Compound & Space group & System & Theory & Binding energy of a single interstitial O atom [eV] & Relaxation volume of one O interstitial [Å3] & Difference in total cell magnetic moment (with minus without one interstitial O atom) [μ_B] \\
\hline
K2VO2(PO4) & P21/c & interstitial O & r²SCAN & -0.65 & 10.2 & 0.00 \\
Nb5AlSn3 & P63/mcm, hexagonal & O interstitial & r²SCAN & 1.48 & 12.9 & 0.00 \\